First-principles data

DFT (r2SCAN) run on Hf₂MoBe₃ in P6₃/mmc finished: average volume per atom = 14.1 Å³/atom
a study of an altermagnet's splitting in HSE06 (with r2SCAN's k-mesh correction) run on Mg4Mn2TiO8 in I4/mmm (remark: from a coarse k-mesh) finished: mean AM spin splitting at the HSE06 level = 0.076 eV
PBE+U run on La2NiO4 in Cmce finished: magnetic moment = 0.00 μ_B/atom
DFT (r2SCAN) run on Zr₂Mn₂InGa in Cmcm finished: average volume per atom = 18.3 Å³/atom
DFT (r2SCAN) run on NaRh₆Zn₄Sn in I4/mmm finished: crystal density = 9.98 g/cc, energy of cohesion = 3.93 eV/atom, electronic density of states at the Fermi level N(EF) = 0.453 per eV per atom
DFT (r2SCAN) run on Ba₂SnB₂S₆ in P-3 finished: average volume per atom = 25.3 Å³/atom
r2SCAN+rVV10 run on Rb₂HgNiCl₆ in R-3m finished: crystal density = 4.09 g/cc, energy above the convex hull of competing phases = 41 meV per atom, energy of cohesion = 3.04 eV/atom
r2SCAN+D4 run on SbAsF₈ in P2₁/m finished: crystal density = 3.82 g/cc, energy above the convex hull of competing phases = -5 meV per atom